Relaxed structures from a DFT study of an O vacancy near the interface of SiO2 on the polar faces of Al0.25Ga0.75N

They can include metastable forms and reference structures, such as a clean host or a free molecule. Learned potentials proposed many of the starting structures, and made any amorphous part.

A periodic cell (Al20Ga59H6N75O72Si33, charge +2), relaxed in r2SCAN:
265
Lattice="11.4786 0 0 -0.4415 11.4701 0 0.8757 -0.6175 24.9292" pbc="T T T"
N 2.223 8.942 0.444
N 3.123 5.768 0.512
N 8.421 7.251 0.55
N 4.569 11.11 0.561
N 9.306 4.199 0.682
N 6.144 4.941 0.68
N 0.049 6.507 0.673
N 5.352 7.976 0.659
N 1.833 0.486 0.831
N 7.162 1.94 0.841
N 0.939 3.443 0.823
N 10.704 9.623 0.841
N 7.728 10.335 0.769
N 10.304 1.166 0.916
N 4.063 2.746 0.918
Ga 1.817 7.102 1.214
Ga 4.035 9.356 1.209
Ga 6.751 0.119 1.324
Ga 3.692 0.898 1.313
Ga 11.062 4.739 1.324
Ga 7.935 5.445 1.255
Al 4.903 6.208 1.299
Ga 10.214 7.79 1.285
Ga 7.138 8.565 1.338
Al 0.983 10.151 1.316
Ga 8.941 2.424 1.404
Ga 2.699 4.015 1.359
Al 9.412 10.893 1.423
Al 0.521 1.7 1.453
Ga 5.843 3.207 1.462
N 7.959 5.477 3.227
N 4.92 6.24 3.208
N 1.908 7.045 3.196
N 10.214 7.757 3.227
N 4.046 9.257 3.198
N 1.04 10.028 3.205
N 6.72 0.116 3.271
N 3.672 0.888 3.271
N 0.567 1.676 3.311
N 8.91 2.437 3.338
N 2.742 4.038 3.297
N 11.101 4.727 3.263
N 7.09 8.515 3.259
N 9.375 10.823 3.292
N 5.848 3.237 3.373
Al 5.353 8.003 3.847
Ga 1.897 0.371 3.883
Ga 10.258 1.155 3.917
Ga 4.063 2.696 3.921
Ga 0.973 3.475 3.926
Ga 9.325 4.239 3.921
Al 6.244 5.001 3.902
Al 3.193 5.774 3.881
Ga 0.108 6.507 3.868
Ga 8.446 7.242 3.891
Al 2.323 8.787 3.862
Ga 10.716 9.541 3.868
Ga 7.595 10.305 3.916
Ga 4.522 11.05 3.905
Ga 7.145 1.905 3.954
N 1.893 0.355 5.824
N 10.261 1.131 5.845
N 6.269 4.98 5.799
N 3.183 5.763 5.785
N 0.145 6.46 5.833
N 8.47 7.245 5.833
N 5.362 8.022 5.758
N 2.356 8.74 5.787
N 10.718 9.522 5.806
N 7.133 1.855 5.888
N 4.067 2.669 5.863
N 0.955 3.467 5.858
N 9.391 4.229 5.865
N 7.565 10.32 5.86
N 4.551 11.017 5.87
Ga 0.558 1.646 6.44
Al 11.135 4.707 6.449
Al 1.886 6.982 6.416
Ga 10.251 7.736 6.435
Al 4.097 9.256 6.43
Ga 1.009 10.031 6.426
Ga 9.371 10.8 6.423
Al 6.717 0.104 6.476
Ga 3.664 0.863 6.463
Ga 8.922 2.413 6.455
Ga 5.848 3.199 6.501
Ga 2.742 3.97 6.462
Ga 8.021 5.464 6.521
Ga 4.96 6.242 6.504
Ga 7.129 8.508 6.479
N 11.149 4.662 8.335
N 1.906 6.941 8.322
N 4.151 9.209 8.347
N 6.724 0.11 8.37
N 3.646 0.885 8.429
N 0.598 1.587 8.377
N 8.927 2.383 8.376
N 2.796 3.91 8.408
N 10.234 7.731 8.377
N 7.114 8.464 8.438
N 1.018 10.069 8.4
N 9.381 10.774 8.35
N 5.832 3.217 8.465
N 7.991 5.42 8.478
N 5.032 6.213 8.5
Al 1.904 0.37 8.938
Ga 10.262 1.103 8.95
Ga 0.094 6.452 8.947
Ga 2.357 8.735 8.892
Al 4.101 2.671 8.986
Ga 1.009 3.391 9.02
Ga 9.382 4.155 9.032
Ga 10.685 9.506 8.982
Ga 7.609 10.272 8.981
Ga 4.541 11.016 8.998
Ga 7.17 1.903 9.062
Ga 3.253 5.674 9.071
Ga 8.48 7.206 9.105
Al 5.414 7.971 9.122
Al 6.292 4.925 9.189
N 1.921 0.351 10.876
N 10.277 1.099 10.855
N 4.092 2.663 10.856
N 9.426 4.074 10.948
N 0.145 6.468 10.873
N 2.33 8.692 10.857
N 7.649 10.266 10.896
N 7.237 1.887 11.021
N 1.003 3.287 10.96
N 10.712 9.519 10.971
N 4.516 10.967 11.001
N 3.199 5.705 11.085
N 8.524 7.184 11.053
N 5.379 8.008 11.074
N 6.307 4.883 11.185
Al 1.861 6.941 11.241
Ga 1.025 10.019 11.222
Ga 3.716 0.892 11.326
Ga 6.765 0.082 11.543
Al 0.533 1.53 11.491
Ga 11.202 4.64 11.507
Ga 9.385 10.814 11.488
Al 9.015 2.34 11.582
Al 4.019 9.223 11.619
Ga 5.809 3.025 11.742
Ga 2.735 3.853 11.716
Ga 8.175 5.362 11.744
Ga 10.299 7.699 11.735
Ga 7.217 8.5 11.654
Ga 4.993 6.204 11.873
O 11.809 0.918 13.109
H 2.802 3.692 13.234
H 10.555 7.841 13.243
O 3.309 9.158 13.208
O 6.981 -0.112 13.314
O 5.184 2.094 13.292
O 9.401 2.109 13.27
O 11.519 5.012 13.254
O 8.842 5.199 13.439
O 7.589 8.877 13.413
O 9.178 10.998 13.618
O 5.08 6.293 13.724
Si 10.406 1.03 13.904
Si 7.604 10.373 13.984
Si 10.247 5.091 14.225
Si 3.425 9.133 14.793
Si 5.411 2.237 14.9
O 6.642 3.323 14.99
O 3.25 5.14 15.215
Si 4.41 6.286 15.196
O 4.575 10.135 15.2
O 10.368 3.844 15.274
O 10.346 6.374 15.257
O 10.841 1.297 15.448
O 3.583 7.683 15.435
O 1.962 9.709 15.424
O 4.018 2.707 15.63
O 7.228 10.452 15.56
O 1.391 3.086 15.733
O 5.883 0.969 15.824
Si 11.298 2.777 16.024
Si 2.85 3.775 15.991
O 8.095 5.298 16.116
Si 5.725 10.866 16.053
Si 7.459 3.79 16.294
Si 9.26 6.405 16.432
O 10.933 9.699 16.375
O 5.425 6.205 16.516
O 8.868 7.994 16.637
Si 0.979 10.002 16.593
O 8.452 2.645 16.873
Si 9.662 9.188 17.358
O 6.351 3.961 17.468
O 2.756 4.272 17.536
O 5.543 10.249 17.542
O 10.927 2.731 17.619
O 8.759 10.437 17.795
Si 5.988 5.476 17.886
O 9.852 5.955 17.876
O 1.536 10.586 17.934
Si 9.402 2.6 18.198
O 7.332 6.005 18.729
O 10.464 8.715 18.691
Si 3.585 4.222 18.901
O 4.766 5.336 18.94
O 4.112 2.704 18.967
O 9.224 1.237 19.061
Si 8.862 5.462 19.063
Si 5.421 10.448 19.14
Si 8.819 -0.318 19.222
O 8.978 3.848 19.161
O 4.829 0.187 19.32
Si 1.592 10.795 19.606
O 6.851 10.968 19.632
Si 4.024 1.431 19.916
O 4.911 9.096 19.938
O 2.51 0.809 19.975
Si 10.489 9.461 20.148
O 2.638 4.542 20.181
O 2.424 9.564 20.192
O 11.587 10.633 20.154
O 9.502 6.084 20.432
O 9.133 10.289 20.383
O 3.127 7.074 20.644
Si 3.605 8.636 20.801
Si 2.335 5.767 21.157
O 0.703 5.975 21.207
O 10.829 8.274 21.172
O 4.558 1.957 21.339
Si 10.707 6.679 21.308
O 5.733 -0.245 22.117
O 3.694 8.79 22.417
Si 5.269 1.214 22.575
O 2.732 5.238 22.75
O 10.32 6.384 22.897
O 5.231 4.175 23.126
O 6.284 8.695 23.127
O 8.757 4.137 23.338
O 1.485 7.474 23.307
O 10.094 1.918 23.381
O 6.456 1.984 23.363
O 11.563 4.143 23.376
O 7.455 6.313 23.402
O 4.775 6.675 23.413
O 8.885 8.369 23.395
O 8.199 -0.518 23.509
O 1.48 1.03 23.511
Ga 6.01 10.41 23.539
O 4.045 0.834 23.643
Si 2.614 8.557 23.618
O 1.923 10.033 23.566
O 10.337 10.392 23.551
Ga 6.966 3.771 23.678
Si 4.166 5.208 23.654
Ga 0.826 5.78 23.678
Si 10.156 3.456 23.803
Si 8.985 6.814 23.758
Si 6.202 7.306 23.818
Ga 11.227 0.635 23.867
Si 8.86 9.889 23.92
Si 2.663 0.09 24.007
H 8.02 1.3 24.744
H 1.779 2.758 24.729
H 11.522 9.088 24.748
H 5.024 2.15 24.834

A periodic cell (Al20Ga59H6N75O72Si33, charge +2), relaxed in r2SCAN:
265
Lattice="11.4786 0 0 -0.4415 11.4701 0 0.8757 -0.6175 24.9292" pbc="T T T"
N 2.215 8.787 0.299
N 8.398 7.187 0.484
N 9.347 4.147 0.628
N 0.099 6.451 0.59
N 5.341 7.901 0.646
N 4.567 11.038 0.551
N 6.183 4.862 0.718
N 3.252 5.688 0.668
N 1.807 0.34 0.791
N 0.978 3.36 0.804
N 10.678 9.531 0.799
N 7.719 10.299 0.804
N 10.316 1.105 0.891
N 7.172 1.882 0.85
N 4.066 2.653 0.915
Ga 7.967 5.383 1.235
Ga 1.878 6.994 1.214
Ga 10.205 7.693 1.205
Ga 4.042 9.279 1.176
Al 0.981 10.006 1.225
Ga 6.733 0.066 1.335
Ga 3.675 0.806 1.272
Ga 11.096 4.667 1.302
Ga 7.135 8.507 1.313
Al 0.542 1.609 1.418
Ga 8.962 2.373 1.381
Ga 2.735 3.936 1.394
Al 4.97 6.142 1.358
Al 9.418 10.83 1.416
Ga 5.846 3.135 1.483
N 1.056 9.937 3.145
N 3.675 0.822 3.247
N 11.128 4.666 3.237
N 7.988 5.417 3.218
N 1.925 6.977 3.194
N 10.228 7.681 3.173
N 7.108 8.459 3.247
N 4.056 9.194 3.177
N 6.73 0.062 3.284
N 0.585 1.608 3.283
N 8.934 2.382 3.324
N 2.765 3.966 3.325
N 4.963 6.187 3.255
N 9.396 10.764 3.285
N 5.862 3.178 3.392
Ga 1.906 0.289 3.846
Al 2.338 8.722 3.845
Ga 10.734 9.466 3.832
Ga 10.28 1.096 3.909
Ga 4.078 2.62 3.93
Ga 0.991 3.404 3.917
Ga 9.35 4.184 3.913
Al 6.277 4.943 3.917
Al 3.222 5.712 3.886
Ga 0.121 6.449 3.854
Ga 8.466 7.186 3.877
Al 5.375 7.955 3.853
Ga 7.614 10.25 3.911
Ga 4.526 10.994 3.893
Ga 7.167 1.852 3.955
N 1.909 0.302 5.795
N 10.281 1.081 5.845
N 6.297 4.939 5.817
N 3.204 5.716 5.791
N 0.156 6.409 5.826
N 8.489 7.202 5.83
N 5.383 7.988 5.764
N 2.377 8.691 5.771
N 10.737 9.469 5.783
N 7.157 1.816 5.893
N 4.087 2.617 5.874
N 0.966 3.414 5.852
N 9.411 4.185 5.863
N 7.59 10.277 5.869
N 4.568 10.976 5.864
Ga 0.584 1.591 6.436
Al 1.9 6.937 6.406
Ga 10.268 7.694 6.439
Al 4.113 9.219 6.429
Ga 1.03 9.982 6.406
Ga 9.403 10.747 6.431
Al 6.736 0.066 6.472
Ga 3.673 0.81 6.462
Ga 8.945 2.371 6.454
Ga 5.869 3.159 6.508
Ga 2.754 3.922 6.453
Al 11.153 4.655 6.453
Ga 8.047 5.425 6.537
Ga 4.981 6.208 6.506
Ga 7.148 8.464 6.482
N 11.163 4.612 8.346
N 1.912 6.904 8.31
N 4.166 9.193 8.346
N 6.747 0.094 8.374
N 3.659 0.851 8.435
N 0.627 1.541 8.379
N 8.95 2.356 8.379
N 2.803 3.875 8.399
N 10.251 7.703 8.391
N 1.054 10.03 8.365
N 9.425 10.73 8.384
N 5.851 3.204 8.48
N 8.014 5.4 8.507
N 5.045 6.207 8.511
N 7.125 8.434 8.451
Ga 10.292 1.089 8.941
Ga 0.103 6.408 8.941
Ga 2.37 8.702 8.889
Al 1.921 0.309 8.965
Al 4.111 2.645 8.973
Ga 1.028 3.341 9.037
Ga 3.264 5.64 9.05
Ga 10.777 9.463 9.006
Ga 7.621 10.241 8.961
Ga 4.563 10.997 9
Ga 7.196 1.894 9.077
Ga 9.397 4.12 9.062
Ga 8.495 7.193 9.139
Al 5.415 7.972 9.146
Al 6.299 4.927 9.203
N 4.094 2.663 10.837
N 2.36 8.622 10.822
N 1.946 0.302 10.891
N 10.302 1.086 10.869
N 0.143 6.424 10.871
N 7.666 10.257 10.89
N 7.265 1.916 11.043
N 1.011 3.229 10.991
N 9.432 4.041 10.987
N 3.203 5.669 11.05
N 10.829 9.492 11.016
N 4.551 10.985 11.019
N 8.524 7.197 11.105
N 5.357 8.073 11.122
N 6.29 4.941 11.224
Al 1.866 6.894 11.189
Ga 3.721 0.894 11.31
Ga 9.443 10.759 11.274
Al 0.563 1.455 11.529
Ga 11.218 4.602 11.522
Ga 1.169 9.983 11.518
Ga 6.806 0.101 11.55
Al 3.943 9.286 11.63
Al 9.053 2.307 11.671
Ga 5.809 3.071 11.715
Ga 2.75 3.838 11.72
Ga 7.216 8.531 11.726
Ga 8.182 5.355 11.767
Ga 10.331 7.681 11.754
Ga 4.929 6.276 11.882
O 2.671 9.76 13.004
O 11.843 0.693 13.128
O 7.177 0.113 13.3
O 9.592 2.024 13.347
O 5.093 2.323 13.282
H 2.78 3.783 13.252
O 11.521 4.99 13.267
H 10.578 7.803 13.266
O 8.838 5.106 13.466
O 7.543 9.019 13.471
O 4.661 6.727 13.686
Si 10.511 0.894 14.014
Si 7.562 10.489 14.129
Si 10.251 5.039 14.239
O 9.171 11.014 14.189
Si 2.925 9.806 14.64
O 4.316 10.605 14.71
Si 5.291 2.63 14.855
O 6.508 3.724 14.874
O 10.394 3.7 15.201
Si 4.025 6.885 15.173
O 3.136 8.298 15.209
O 10.361 6.32 15.26
O 1.727 10.718 15.331
O 2.969 5.653 15.419
O 11.419 1.194 15.613
O 3.964 3.219 15.618
O 6.833 10.553 15.587
O 5.749 1.331 15.716
Si 5.796 -0.278 15.811
O 1.409 3.403 15.99
O 7.92 5.769 15.96
Si 11.38 2.917 16.167
Si 2.818 4.224 16.174
Si 7.225 4.308 16.188
O 10.884 10.095 16.246
Si 0.963 -0.243 16.284
Si 9.215 6.709 16.315
O 5.107 6.905 16.447
O 8.966 8.326 16.399
O 8.217 3.187 16.815
Si 9.666 9.558 17.184
O 4.786 10.687 17.238
O 6.025 4.574 17.253
O 8.729 10.834 17.536
O 10.71 2.916 17.639
Si 5.732 6.092 17.748
O 1.495 0.108 17.768
O 2.756 4.59 17.754
O 9.677 6.279 17.808
Si 9.132 3.01 18.143
O 7.136 6.512 18.515
O 10.318 9.109 18.605
Si 5.03 10.972 18.808
Si 8.576 0.024 18.913
O 8.859 1.618 18.909
O 4.62 6.014 18.926
O 7.019 -0.226 19.044
Si 8.598 5.894 18.955
O 8.745 4.269 19.111
O 4.667 0.851 19.18
Si 3.505 4.865 19.154
Si 1.689 0.088 19.43
O 4.135 3.447 19.552
O 4.578 9.634 19.631
O 2.248 1.556 19.819
Si 3.83 1.946 20.016
Si 10.234 9.91 20.028
O 11.753 -0.346 20.064
O 2.435 7.972 20.082
O 2.268 10.516 20.145
O 8.824 10.69 20.147
O 9.051 6.601 20.334
O 2.554 5.397 20.382
Si 3.275 9.302 20.509
O 11.725 6.512 20.692
Si 1.822 6.734 20.885
O 10.429 8.751 21.143
Si 10.309 7.131 21.177
O 4.292 1.941 21.553
O 5.824 -0.218 21.996
O 3.633 8.945 22.079
Si 5.203 1.132 22.581
O 1.889 7.103 22.624
O 10.123 6.546 22.702
O 6.024 8.641 23.145
O 11.412 4.194 23.159
O 5.353 4.257 23.151
O 10.123 1.868 23.349
O 8.716 4.075 23.316
O 2.726 4.616 23.32
O 1.496 0.797 23.419
O 6.34 1.925 23.425
O 7.336 6.267 23.364
Si 2.8 8.382 23.375
O 8.152 -0.538 23.543
O 4.562 6.636 23.456
O 8.63 8.364 23.453
Ga 5.974 10.39 23.476
O 1.874 9.739 23.559
O 10.283 10.318 23.574
O 4.083 0.489 23.657
Si 10.13 3.417 23.74
Ga 6.971 3.695 23.712
Ga 1.139 5.405 23.65
Si 8.868 6.793 23.697
Ga 11.228 0.562 23.842
Si 4.171 5.06 23.806
Si 6.069 7.23 23.8
Si 2.641 -0.162 23.962
Si 8.8 9.865 23.965
H 1.897 2.712 24.709
H 11.474 9.041 24.713
H 8.011 1.231 24.754
H 5.074 2.081 24.833

A periodic cell (Al20Ga59H6N75O72Si33, charge +1, net moment 1 μB), relaxed in r2SCAN:
265
Lattice="11.4786 0 0 -0.4415 11.4701 0 0.8757 -0.6175 24.9292" pbc="T T T"
N 2.221 8.946 0.435
N 3.123 5.771 0.507
N 8.419 7.256 0.544
N 4.567 11.114 0.554
N 9.304 4.202 0.674
N 6.142 4.943 0.673
N 0.048 6.509 0.667
N 5.351 7.978 0.654
N 1.828 0.489 0.822
N 7.158 1.943 0.834
N 0.937 3.446 0.816
N 10.7 9.626 0.83
N 7.725 10.34 0.758
N 10.3 1.171 0.906
N 4.06 2.749 0.91
Ga 1.815 7.104 1.213
Ga 4.033 9.36 1.208
Ga 6.747 0.122 1.326
Ga 3.689 0.901 1.311
Ga 11.059 4.742 1.325
Ga 7.933 5.449 1.255
Al 4.902 6.211 1.3
Ga 10.212 7.794 1.284
Ga 7.137 8.569 1.337
Al 0.98 10.153 1.312
Al 0.517 1.704 1.449
Ga 8.938 2.428 1.403
Ga 2.696 4.017 1.361
Al 9.408 10.896 1.419
Ga 5.839 3.21 1.462
N 7.954 5.48 3.222
N 4.917 6.242 3.203
N 1.905 7.047 3.186
N 10.21 7.759 3.219
N 4.043 9.261 3.188
N 1.036 10.03 3.194
N 6.715 0.119 3.266
N 3.668 0.89 3.262
N 0.562 1.68 3.302
N 8.906 2.44 3.332
N 2.738 4.04 3.292
N 11.097 4.73 3.258
N 7.087 8.519 3.254
N 9.37 10.827 3.281
N 5.843 3.24 3.368
Al 5.348 8.007 3.849
Ga 1.892 0.374 3.882
Ga 10.255 1.157 3.92
Ga 4.058 2.697 3.927
Ga 0.968 3.476 3.93
Ga 9.321 4.241 3.924
Al 6.24 5.003 3.905
Al 3.188 5.777 3.884
Ga 0.104 6.511 3.873
Ga 8.444 7.245 3.894
Al 2.319 8.789 3.86
Ga 10.711 9.544 3.867
Ga 7.593 10.309 3.919
Ga 4.516 11.054 3.91
Ga 7.14 1.908 3.957
N 1.886 0.358 5.81
N 10.255 1.133 5.84
N 6.264 4.981 5.796
N 3.177 5.766 5.781
N 0.142 6.464 5.828
N 8.466 7.247 5.829
N 5.356 8.025 5.753
N 2.352 8.741 5.77
N 10.711 9.525 5.792
N 7.128 1.857 5.885
N 4.06 2.669 5.861
N 0.949 3.469 5.856
N 9.387 4.231 5.861
N 7.561 10.324 5.855
N 4.542 11.02 5.865
Ga 0.554 1.643 6.45
Al 1.883 6.992 6.424
Ga 10.249 7.745 6.447
Al 4.085 9.256 6.438
Ga 1.004 10.031 6.427
Ga 9.371 10.799 6.435
Al 6.71 0.105 6.479
Ga 3.65 0.861 6.478
Ga 8.917 2.414 6.461
Ga 5.839 3.2 6.508
Ga 2.737 3.974 6.47
Al 11.131 4.711 6.455
Ga 8.016 5.467 6.526
Ga 4.953 6.244 6.508
Ga 7.124 8.512 6.481
N 11.143 4.666 8.334
N 1.901 6.953 8.318
N 4.139 9.21 8.343
N 6.716 0.112 8.367
N 3.627 0.881 8.434
N 0.59 1.583 8.375
N 8.919 2.387 8.376
N 2.792 3.914 8.407
N 10.234 7.738 8.377
N 7.109 8.466 8.43
N 1.01 10.067 8.362
N 9.382 10.773 8.352
N 5.82 3.217 8.465
N 7.984 5.422 8.475
N 5.024 6.212 8.494
Ga 2.328 8.763 8.947
Al 1.877 0.337 8.979
Ga 10.255 1.102 8.958
Al 4.087 2.667 8.995
Ga 1.002 3.388 9.02
Ga 9.377 4.159 9.039
Ga 0.095 6.461 8.954
Ga 10.716 9.516 9.026
Ga 7.608 10.274 8.982
Ga 4.53 11.012 9.003
Ga 7.16 1.902 9.066
Ga 3.239 5.686 9.08
Ga 8.481 7.213 9.105
Al 5.406 7.973 9.115
Al 6.284 4.928 9.194
N 1.879 0.348 10.873
N 10.259 1.108 10.863
N 4.082 2.652 10.862
N 0.148 6.475 10.876
N 2.334 8.703 10.864
N 7.63 10.275 10.894
N 7.223 1.888 11.019
N 0.993 3.302 10.95
N 9.419 4.079 10.953
N 8.515 7.181 11.046
N 10.705 9.521 10.963
N 4.503 10.968 10.999
N 3.192 5.706 11.089
N 5.39 7.998 11.054
N 6.3 4.882 11.183
Al 1.865 6.972 11.249
Ga 3.655 0.869 11.293
Ga 6.743 0.084 11.543
Al 0.531 1.537 11.48
Ga 11.201 4.656 11.501
Ga 9.388 10.801 11.465
Al 8.998 2.343 11.586
Ga 7.215 8.503 11.642
Al 4.013 9.204 11.591
Ga 5.794 3.023 11.741
Ga 2.726 3.853 11.711
Ga 8.169 5.37 11.746
Ga 10.297 7.731 11.72
Ga 1.01 10.017 11.686
Ga 4.987 6.209 11.868
O 11.782 1.037 13.127
H 2.786 3.69 13.231
H 10.497 7.8 13.239
O 3.482 9.01 13.227
O 6.965 -0.108 13.317
O 5.202 2.126 13.314
O 9.333 2.121 13.288
O 11.511 5.002 13.257
O 7.588 8.887 13.403
O 8.829 5.202 13.451
O 9.171 11.018 13.625
O 5.098 6.26 13.731
Si 10.373 1.063 13.903
Si 7.602 10.383 13.972
Si 10.241 5.093 14.222
Si 3.473 9.091 14.801
Si 5.425 2.253 14.914
O 6.647 3.345 15.023
O 3.255 5.145 15.23
Si 4.445 6.265 15.206
O 4.514 10.196 15.247
O 10.369 3.853 15.285
O 10.35 6.372 15.263
O 1.965 9.614 15.384
O 10.81 1.305 15.458
O 3.672 7.677 15.513
O 7.214 10.441 15.551
O 4.03 2.712 15.655
O 1.396 3.084 15.736
O 5.912 0.991 15.843
Si 11.299 2.777 16.02
Si 2.852 3.776 15.994
Si 5.724 10.88 16.052
O 8.11 5.287 16.151
Si 7.478 3.778 16.322
Si 9.271 6.401 16.441
O 10.936 9.68 16.359
O 5.465 6.149 16.522
Si 0.993 9.955 16.545
O 8.864 7.986 16.644
O 8.475 2.629 16.886
Si 9.669 9.183 17.345
O 6.393 3.931 17.522
O 2.752 4.272 17.544
O 5.572 10.252 17.546
O 10.949 2.733 17.625
O 8.775 10.437 17.792
Si 6.013 5.45 17.906
O 9.869 5.962 17.89
O 1.554 10.55 17.886
Si 9.428 2.594 18.205
O 10.468 8.701 18.679
O 7.347 5.996 18.755
Si 3.592 4.219 18.899
O 4.778 5.327 18.949
O 4.123 2.703 18.961
O 9.249 1.233 19.073
Si 8.88 5.457 19.07
Si 5.445 10.445 19.14
Si 8.84 -0.322 19.221
O 9.006 3.844 19.17
O 4.858 0.187 19.324
Si 1.609 10.776 19.552
O 6.874 10.96 19.642
O 2.521 0.793 19.918
Si 4.03 1.424 19.9
O 4.93 9.094 19.941
Si 10.507 9.453 20.129
O 11.606 10.623 20.112
O 2.648 4.537 20.186
O 2.441 9.554 20.16
O 9.512 6.081 20.443
O 9.156 10.283 20.38
O 3.138 7.07 20.641
Si 3.616 8.634 20.791
Si 2.344 5.764 21.156
O 0.712 5.972 21.204
O 10.851 8.274 21.163
O 4.538 1.948 21.334
Si 10.72 6.681 21.309
O 5.728 -0.246 22.114
O 3.692 8.794 22.407
Si 5.261 1.213 22.568
O 2.735 5.238 22.75
O 10.328 6.393 22.899
O 5.231 4.178 23.12
O 6.284 8.699 23.124
O 6.452 1.986 23.348
O 8.755 4.138 23.328
O 1.488 7.475 23.297
O 10.095 1.924 23.369
O 11.561 4.148 23.366
O 7.458 6.32 23.395
O 4.778 6.676 23.406
O 8.888 8.374 23.384
O 8.198 -0.514 23.494
O 1.477 1.031 23.498
Ga 6.009 10.414 23.539
O 10.335 10.398 23.539
O 4.041 0.837 23.639
Si 2.615 8.561 23.611
O 1.923 10.036 23.554
Ga 6.966 3.77 23.676
Si 4.169 5.21 23.654
Ga 0.826 5.782 23.678
Si 10.154 3.46 23.797
Si 8.987 6.822 23.755
Si 6.204 7.309 23.815
Ga 11.225 0.64 23.862
Si 8.859 9.895 23.911
Si 2.659 0.092 24.001
H 8.017 1.301 24.737
H 1.778 2.764 24.722
H 11.518 9.09 24.737
H 5.019 2.154 24.827
